First-principles data

| formula | space group | theory | Re εr at 633 nm wavelength | ε2 at 633 nm |
|---|---|---|---|---|
| monoclinic Ca-Rh-Zn compound Ca₈RhZn₂ | #12 | r²SCAN | -6.4 | 9.8 |
| LaYPtGa | Amm2 | r²SCAN | -3.4 | 15 |
| tetragonal La-Mg-Pd compound La₂MgPd₅ | #107 | r²SCAN | -0.65 | 14 |
| SrMg2Au4 | I4/mmm | r²SCAN | -8.6 | 23 |
| cubic Ti-Rh compound Ti₅Rh₃ | #229 | r²SCAN | -14 | 24 |
| SrAg2ZnSn | Imm2 | r²SCAN | -9.7 | 24 |
| tetragonal Ni-Rh-Pt compound NiRh₆Pt | #123 | r²SCAN | -32 | 31 |
| tetragonal lanthanum cobalt palladium arsenide LaCoPdAs₂ | #129 | r²SCAN | 1.7 | 11 |
| hexagonal Nb-Rh-Zn compound NbRhZn | #189 | r²SCAN | 2.0 | 31 |
| tetragonal Ti-V-Mo compound TiV₂Mo | #123 | r²SCAN | -0.74 | 26 |
| monoclinic La-Ir-Pt compound La₃IrPt₂ | #12 | r²SCAN | 2.0 | 8.4 |
| orthorhombic Pd-Au-In compound Pd₃Au₂In₈ | #65 | r²SCAN | -8.3 | 20 |
| monoclinic V-Mo compound V₅Mo₂ | #12 | r²SCAN | -1.6 | 29 |
| tetragonal Cr-Cu-Al compound CrCuAl₂ | #123 | r²SCAN | 3.7 | 26 |
| tetragonal La-Ni-Au-Sn compound LaNiAuSn₂ | #129 | r²SCAN | 0.17 | 16 |
| monoclinic ordered BaZn₃Ga₀.₅Al₀.₅ | #12 | r²SCAN | -4.3 | 21 |
| hexagonal Y-Co-Ga compound YCo₃Ga₂ | #191 | r²SCAN | -0.21 | 19 |
| tetragonal Zr-Tc-Tl compound Zr₂TcTl | #123 | r²SCAN | 5.2 | 33 |
| rhombohedral AgSeTe | #160 | r2SCAN+rVV10 | 1.7 | 7.4 |
| orthorhombic La-Rh-Al compound La₂RhAl | #38 | r²SCAN | -9.2 | 22 |
| ZrTiN2 | P4/mmm | r²SCAN | -9.5 | 2.0 |
| orthorhombic Sr-Pt-Zn compound SrPt₂Zn₅ | #71 | r²SCAN | -13 | 16 |
| rhombohedral C₂N₂TaTi₃ | #166 | r²SCAN | -2.1 | 5.5 |
| Ag3BS4 | Pmn21 | r²SCAN | -0.47 | 2.4 |
| cubic Tb-Cu-Ag compound TbCu₄Ag | #216 | r²SCAN | -3.0 | 22 |
| orthorhombic Mg-Ru-Cu-Zn compound MgRuCuZn | #47 | r²SCAN | 7.5 | 18 |
| orthorhombic Pd-Au-Sn compound Pd₅AuSn₄ | #71 | r²SCAN | -8.8 | 15 |
| cubic Cr-Ni compound CrNi₇ | #225 | r²SCAN | -12 | 19 |
| tetragonal yttrium nickel germanide YNi₂Ge₂ | #129 | r²SCAN | -3.9 | 11 |
| LaCuIn4 | Cmcm | r²SCAN | -12 | 23 |
| TiNbCu4 | Immm | r²SCAN | -5.0 | 43 |
| orthorhombic As₂Si₂Zr₅ | #64 | r²SCAN | 1.2 | 14 |